Computed values

Compound & System & Theory & Result \\
\hline
first intermediate in the aqueous oxidation of the Si-Sb bond of SiH2(OH)-SbH2 (a cluster model of antimony-doped silicon) by H2O2 & 3 further explicit waters, etchant at 1 mol/L, multistep oxidation; at this point: adduct & B3LYP-D4/C-PCM & d(Si–Sb) for the bond to the leaving group 2.639 Å \\
first transition state in the aqueous oxidation of the Si-Sb bond of SiH2(OH)-SbH2 (a cluster model of antimony-doped silicon) by HO2⁻ & 3 further explicit waters, etchant at 1 mol/L, multistep oxidation; at this point: Si-O forms & B3LYP-D4/C-PCM & d(Si–Sb) for the bond to the leaving group 2.594 Å; imaginary-mode frequency ν$_{i}$ (magnitude) 78 cm-1; incipient Si–O bond length 2.498 Å; ∠(incoming group···central atom–leaving group) 78 ° \\